Pd2Co2TiHf2As4 in Pm, No. 6 by DFT-r2SCAN -> nearest neighbours (Co–As) 2.30 Å, nearest neighbours (Pd–As) 2.49 Å, nearest neighbours (Ti–As) 2.54 Å, nearest neighbours (Hf–As) 2.70 Å
IrFeLaGe2 in I-4m2, No. 119 by DFT-r2SCAN -> nearest neighbours (Fe–Ge) 2.47 Å, nearest neighbours (Ir–Ge) 2.47 Å, nearest neighbours (La–Ge) 3.25 Å
Ti2Cs6O7 in P21/c, No. 14 by DFT-r2SCAN -> nearest neighbours (Ti–O) 1.80 Å, nearest neighbours (Cs–O) 2.96 Å
C8H14Cl4CuN4S2 in P-1, No. 2 by r2SCAN+rVV10 -> nearest neighbours (N–H) 1.02 Å, nearest neighbours (C–H) 1.08 Å, nearest neighbours (C–N) 1.32 Å, nearest neighbours (C–C) 1.35 Å, nearest neighbours (C–S) 1.72 Å, nearest neighbours (H–Cl) 2.16 Å
Np3Th5S8 in R-3m, No. 166 by DFT-r2SCAN -> nearest neighbours (Np–S) 2.81 Å, nearest neighbours (Th–S) 2.84 Å
Fe2AsP in Pmc21, No. 26 by DFT-r2SCAN -> nearest neighbours (Fe–P) 2.23 Å, nearest neighbours (Fe–As) 2.33 Å
SnAgAsS4 in Imma, No. 74 by DFT-r2SCAN -> nearest neighbours (Ag–S) 2.48 Å, nearest neighbours (Sn–S) 2.55 Å, nearest neighbours (As–S) 2.60 Å
Sc4YSb5 in Immm, No. 71 by r2SCAN+rVV10 -> nearest neighbours (Sc–Sb) 2.92 Å, nearest neighbours (Y–Sb) 2.97 Å
ScY3 in Pmmn, No. 59 by DFT-r2SCAN -> nearest neighbours (Y–Y) 3.48 Å, nearest neighbours (Y–Sc) 3.51 Å
C10H12S4 in P-1, No. 2 by r2SCAN+rVV10 -> nearest neighbours (C–H) 1.09 Å, nearest neighbours (C–C) 1.34 Å, nearest neighbours (C–S) 1.74 Å
Al4Zr2HfC6 in R-3m, No. 166 by DFT-r2SCAN -> nearest neighbours (Al–C) 1.94 Å, nearest neighbours (Hf–C) 2.34 Å, nearest neighbours (Zr–C) 2.35 Å
Rh6BaAs4 in P-6m2, No. 187 by DFT-r2SCAN -> nearest neighbours (Rh–As) 2.52 Å, nearest neighbours (Ba–As) 3.13 Å
SnBaS2 in Pm, No. 6 by r2SCAN+rVV10 -> nearest neighbours (Sn–S) 2.47 Å, nearest neighbours (Ba–S) 3.13 Å
Zn2Ba2GeSi in P-6m2, No. 187 by DFT-r2SCAN -> nearest neighbours (Zn–Ge) 2.53 Å, nearest neighbours (Zn–Si) 2.53 Å, nearest neighbours (Ba–Zn) 3.52 Å
Ga3Pt4CrSr2 in P-4m2, No. 115 by DFT-r2SCAN -> nearest neighbours (Pt–Ga) 2.53 Å, nearest neighbours (Cr–Pt) 2.60 Å, nearest neighbours (Sr–Pt) 3.24 Å
Li3CrU2S6 in P-1 by DFT-r2SCAN -> nearest neighbours (Cr–S) 2.51 Å, nearest neighbours (Li–S) 2.57 Å, nearest neighbours (U–S) 2.71 Å
TiZnBaSe4 in P4/nbm, No. 125 by r2SCAN+rVV10 -> nearest neighbours (Ti–Se) 2.40 Å, nearest neighbours (Zn–Se) 2.45 Å, nearest neighbours (Ba–Se) 3.40 Å
Gd3UO4Cl4 in Pmm2 by r2SCAN+U -> nearest neighbours (Gd–O) 2.27 Å, nearest neighbours (U–O) 2.37 Å, nearest neighbours (U–Cl) 3.08 Å, nearest neighbours (Gd–Cl) 3.11 Å
ZnNi3Mg2 in P63/mmc, No. 194 by DFT-r2SCAN -> nearest neighbours (Ni–Ni) 2.38 Å, nearest neighbours (Ni–Zn) 2.41 Å, nearest neighbours (Mg–Ni) 2.78 Å
SnPbMg2Li4 in P-4m2, No. 115 by DFT-r2SCAN -> nearest neighbours (Li–Li) 2.94 Å, nearest neighbours (Li–Mg) 2.94 Å, nearest neighbours (Mg–Sn) 2.94 Å, nearest neighbours (Li–Pb) 2.96 Å
Pt12PdCo3 in P4/mmm, No. 123 by DFT-r2SCAN -> nearest neighbours (Co–Pt) 2.71 Å, nearest neighbours (Pt–Pt) 2.72 Å, nearest neighbours (Pd–Pt) 2.74 Å
Y6CaS8 in Fm-3m, No. 225 by DFT-r2SCAN -> nearest neighbours (Y–S) 2.76 Å, nearest neighbours (Ca–S) 2.77 Å
TiHfTe3 in P21/m, No. 11 by r2SCAN+rVV10 -> nearest neighbours (Ti–Te) 2.70 Å, nearest neighbours (Hf–Te) 2.84 Å
GaIr2Ni5 in Fmmm, No. 69 by DFT-r2SCAN -> nearest neighbours (Ni–Ir) 2.50 Å, nearest neighbours (Ni–Ni) 2.53 Å, nearest neighbours (Ni–Ga) 2.56 Å
CrCs2H5 in P4/mmm, No. 123 by DFT-r2SCAN -> nearest neighbours (Cr–H) 1.74 Å, nearest neighbours (Cs–H) 3.08 Å
Rh6SrSi3As in P-6m2, No. 187 by DFT-r2SCAN -> nearest neighbours (Rh–Si) 2.45 Å, nearest neighbours (Rh–As) 2.46 Å, nearest neighbours (Sr–Rh) 3.09 Å
PtPd3Sr2Sb4 in P-4m2, No. 115 by DFT-r2SCAN -> nearest neighbours (Pd–Sb) 2.64 Å, nearest neighbours (Pt–Sb) 2.70 Å, nearest neighbours (Sr–Pd) 3.48 Å
CuLa2Se4 in P21/m, No. 11 by r2SCAN+rVV10 -> nearest neighbours (Cu–Se) 2.38 Å, nearest neighbours (La–Se) 2.99 Å